CsCl-type RhIn in Pm-3m, no. 221, (001)-plane biaxial strain: -2%
functional: HSE06
computed band gap: 0.0 eV

CsScC2S6 in R-3, no. 148
functional: HSE06
computed band gap: 2.0 eV